Calculated properties

crystal & symmetry & theory & ν of the strongest IR band [1/cm] & IR intensity of the most intense mode [km/mol] & sum of IR intensities [km/mol] & maximum polar-mode LO frequency ωLO [1/cm] \\
\hline
Sr₂MgZrS₅ & Cmc2₁ & DFT (r2SCAN) & 221 & 1131 & 4946 & 433 \\